First-principles data

Calculations on a neutral interstitial H atom in La2 O1 in P4/mmm, tetragonal (24-atom simulation cell) with DFT-r2SCAN yield an electronic DOS in a window of about ±0.4 eV centered on the Fermi energy of 0.824 states/eV per atom.

Calculations on a Si-on-C substitution (site 2 of 3) in ordered Hf$_{0.25}$Ti$_{0.75}$MoC$_2$ in P$\bar{1}$, triclinic (substituted fraction x = 1/24) with TM yield an electronic DOS in a window of about ±0.4 eV centered on the Fermi energy of 0.316 states/eV per atom.

Calculations on Sb substituting for Ag (site 2 of 2) in AuAg2GeSe4 in I-4 (1 in 8) with DFT-PBEsol yield an electronic DOS in a window of about ±0.4 eV centered on the Fermi energy of 0.402 states/eV per atom.

Calculations on a neutral interstitial C atom in Pt1 Sc1 Zn1 in P31m, trigonal (27-atom simulation cell) with DFT-HSE06 yield an electronic DOS in a window of about ±0.4 eV centered on the Fermi energy of 0.472 states/eV per atom.

With PBEsol+SOC, we obtain for Zn substituting for V in A15 V3Pd in Pm-3n (16.7% Zn) an electronic DOS in a window of about ±0.4 eV centered on the Fermi energy of 1.087 states/eV per atom.

Calculations on a neutral Ti self-interstitial in In1 S6 Ti3 in R$\bar{3}$, rhombohedral (40-atom simulation cell) with r2SCAN+D3(BJ) (remark: doubtful: it relaxed to a cell whose proportions differ from the given one's by over 8%) yield an electronic DOS in a window of about ±0.4 eV centered on the Fermi energy of 0.481 states/eV per atom.

With DFT-PBEsol, we obtain for C1 N1 S2 Y4 in P$\bar{3}$m1, trigonal an electronic DOS in a window of about ±0.4 eV centered on the Fermi energy of 0.247 states/eV per atom.

With HSE12, we obtain for LaIrIn4 in Pmma (remark: doubtful: the average over energy may be far from the value at the Fermi level itself, and can even change the other way) an electronic DOS in a window of about ±0.4 eV centered on the Fermi energy of 0.306 states/eV per atom.

Calculations on Ga1 Mg6 Sn1 in P4/mmm, tetragonal with DFT-PBEsol yield an electronic DOS in a window of about ±0.4 eV centered on the Fermi energy of 0.370 states/eV per atom.

Calculations on HfTe4 in C2/c with DFT (LDA) yield an electronic DOS in a window of about ±0.4 eV centered on the Fermi energy of 0.274 states/eV per atom.

With DFT-r2SCAN, we obtain for neutral antisite Co on the Pt sublattice in Co4 Fe3 Pt1 in I4/mmm, tetragonal (32-atom simulation cell) an electronic DOS in a window of about ±0.4 eV centered on the Fermi energy of 0.556 states/eV per atom, a near-E$_F$ spin polarization of -54.16 %, a total magnetization of the cell of 67.34 Bohr magnetons and a maximum atom-resolved spin moment of 3.152 Bohr magnetons.

With SOGGA, we obtain for a W-on-Ti substitution in Mg1 Pt6 Ti1 in P4/mmm, tetragonal (substituted fraction x = 1/4) an electronic DOS in a window of about ±0.4 eV centered on the Fermi energy of 0.519 states/eV per atom.

With r2SCAN+SOC, we obtain for a neutral In-on-Sb antisite in In2B2As3Sb in Cm (48-atom cell) an electronic DOS in a window of about ±0.4 eV centered on the Fermi energy of 0.128 states/eV per atom.

Calculations on Co4 Fe1 Ni8 in C2/m, monoclinic with PBEsol+SOC yield an electronic DOS in a window of about ±0.4 eV centered on the Fermi energy of 1.155 states/eV per atom, a maximum atom-resolved spin moment of 2.607 Bohr magnetons and a largest orbital moment magnitude on any atom of 0.069 Bohr magnetons.

With r2SCAN+rVV10, we obtain for Co1 Hf3 Sb2 Ti3 in P$\bar{6}$2m, hexagonal an electronic DOS in a window of about ±0.4 eV centered on the Fermi energy of 0.763 states/eV per atom.

Calculations on a neutral O monovacancy (next to 1 Ir) in Ir1 K2 O4 in C2/m, monoclinic (28-atom simulation cell) with DFT-r2SCAN (remark: doubtful) yield an electronic DOS in a window of about ±0.4 eV centered on the Fermi energy of 0.309 states/eV per atom, a near-E$_F$ spin polarization of 91.71 % and a total magnetization of the cell of 6 Bohr magnetons.